amorphous SiO2 with 4.1×10¹⁴ OH/cm², reaction O-H* + AlMe2(OiPr) → O-AlMe(OiPr)* + CH4 (AlMe2(OiPr) = isopropoxodimethylaluminium) at a full inhibitor layer of (dimethylamino)trimethylsilane (bound by SiMe3(NMe2) + H* → SiC3H9* + C2H7N; 2.8 per nm²), 1.45 nm² supercell, gas pressure 10 Pa / transition-state theory on optB88-vdW//r2SCAN+rVV10 (remark: not checked against measurements; one patch of a glass that a learned potential made; the slab has a lower form; with estimated vibrations) / log10 of the first-order rate constant for reaction of the adsorbed species, in s⁻¹, at 250 °C 0.5